DFT results

We ran PBE on a (11$\bar{2}$0)-oriented film of TaN (about 9 Å thick, with Mo for the outermost Ta) and found that its mean distance to the nearest neighbour is 2.150 Å, its height between the outermost atoms is 7.072 Å and its distance from a replaced site to the nearest atom of the rest of the film is 2.045 Å.
When the (10-10) surface of AlCu [R-3m] (6.4 Å film) is calculated with PBEsol, the mean distance to the nearest neighbour is 2.490 Å, the distance between the film's outermost nuclei is 5.066 Å and the shortest distance between two atoms is 2.466 Å.